DFT results

Q: What does DFT-LDA give for the MgCoGa2(0 1 0) surface [P2_1/c] (10.7 Å thick film) (remark: doubtful: it includes the strain energy of another functional's geometry)?
A: The surface energy is 1.7 J/m².

Task: estimate the r2SCAN meta-GGA result for the SrCu2Si2(1 0 0) surface [I4/mmm] (8.3 Å thick film).
Answer: surface energy 1.2 J/m²

Q: What does DFT (PBEsol) give for the (100) surface of Ba2Sr3Pd [Immm] (8.8 Å film)?
A: The surface energy is 0.5 J/m².

Task: estimate the EAM (force field) result for the Pt6AuCu5(0 1 0) surface [Immm] (10.9 Å thick film).
Answer: surface energy 2.6 J/m²

Q: What does SevenNet-l3i5 (machine-learned potential) give for the (001) surface of ScRu4Sn6 [I-42m] (14.6 Å film)?
A: The surface energy is 1.0 J/m².

Task: estimate the HSE12s result for the FeAuZn(1 1 0) surface [P4/nmm] (8.3 Å thick film) (remark: doubtful: it includes the strain energy of another functional's geometry).
Answer: surface energy 1.0 J/m²

Task: estimate the DFT-LDA result for the BaAl2S4(1 0 0) surface [I422] (15.3 Å thick film) (remark: doubtful: it includes the strain energy of another functional's geometry).
Answer: surface energy 0.3 J/m²

Q: What does PET-OMat-S (machine-learned potential) give for the MgMnBi2S4Br2(1 0 0) surface [C2/m] (12.5 Å thick film) (remark: not the ground state)?
A: The surface energy is 0.3 J/m².

Task: estimate the rigid-ion Morse (force field) result for the (110) surface of MgSiO3 post-perovskite [Cmcm] (5.2 Å film).
Answer: surface energy 1.4 J/m²

Q: What does r2SCAN meta-GGA give for the (11-20) surface of Co4ZnGa3 [R-3m] (4.0 Å film) (remark: doubtful: the cells may be in different spin or electronic states, so their differences needn't come from the stated change)?
A: The surface energy is 1.5 J/m².

Q: What does HSE12s give for the Co2AgCu(11-20) surface [R3m] (7.8 Å thick film) (remark: doubtful: it includes the strain energy of another functional's geometry)?
A: The surface energy is 0.7 J/m².

Q: What does r2SCAN+SOC give for the Zr3Au2In(1 1 0) surface [P4/mmm] (8.7 Å thick film) (remark: doubtful: it includes the strain energy of another functional's geometry)?
A: The surface energy is 1.4 J/m².

Task: estimate the DFT (PBEsol) result for the SrPdP(1 0 0) surface [I4_1md] (8.4 Å thick film).
Answer: surface energy 1.1 J/m²

Task: estimate the MACE-MPA-0 (machine-learned potential) result for the CrFeCoGa(1 1 0) surface [F-43m] (8.0 Å thick film).
Answer: surface energy 1.9 J/m²

Q: What does PET-OMat-S (machine-learned potential) give for the Sc5IrNi4(1 1 0) surface [P4/mmm] (8.8 Å thick film)?
A: The surface energy is 1.3 J/m².

Task: estimate the PET-OMat-S (machine-learned potential) result for the IrRhCo2(1 0 0) surface [I-4m2] (7.2 Å thick film).
Answer: surface energy 2.5 J/m²